First-principles data

r2SCAN gives SnGa4S7 (Pc) (calculated at 300 K) a cubic forces at classical thermal displacements percent of harmonic of 17, a four phonon percent of heat carrying phonons scattering of 24 and a tunnelling percent of conductivity of 16.